Calculations on Fe₂RhPtB₄ (iron rhodium platinum boride) in Pm with DFT (PBEsol) yield a ⟨dNN⟩ (Rh site, 7-fold coordination) of 2.235 Å.